| Formula | Case | Theory | Remark | Initial-state In 1s binding-energy shift (relative to its element's mean in the defect-free film) [eV] | Initial-state In 1s binding-energy shift (relative to the same atom without the defect) [eV] |
|---|---|---|---|---|---|
| amorphous InGaZnO4 quenched at 270 K/ps | In atom (bonded to 6 O; 3.20 Å from the defect) at an O vacancy holding one H (charge +1; as H on metal; the missing O was bonded to 1 In and 2 Zn; nearest metals Zn at 1.8 Å, In at 2.2 Å, Zn at 2.3 Å, In at 2.8 Å and Ga at 3.1 Å) | r2SCAN | not checked against measurements; a learned potential made the glass; includes a lasting rearrangement of the glass; without the cell's charged background, about 0.2 eV higher per unit of positive charge; with the core hole its sign may differ | 0.40 | 0.27 |